The adsorbed product of the step O-MoOCl3* + NH3 → O-MoOCl2(NH2)* + HCl (earlier: MoOCl4 binds at O-H and loses Cl as HCl) on α-cristobalite SiO2(101) with 4.9 single silanols per nm² (coverage 0.61 per nm²) was studied in r2SCAN on r2SCAN+rVV10 geometries (remark: the product may have lower forms), where its change in vacuum level on adsorption (after minus before) equals 0.16 eV.
Reacted AsH3 (split into AsH2 (on Si) and H (on Si)) on Si(100)-p(2×2) (clean, buckled dimers) (adsorbed at an areal density of 0.85/nm²) was studied in r2SCAN on r2SCAN+rVV10 geometries (remark: other products may be lower), where its change in vacuum level on adsorption (after minus before) equals -0.08 eV.
Intact adsorbed iPrOH on hydroxylated α-Al₂O₃(0001) surface with 15.3 bridging OH groups per nm² (adsorbed at an areal density of 0.73/nm²) was studied in r2SCAN on r2SCAN+rVV10 geometries, where its change in vacuum level on adsorption (after minus before) equals 0.00 eV.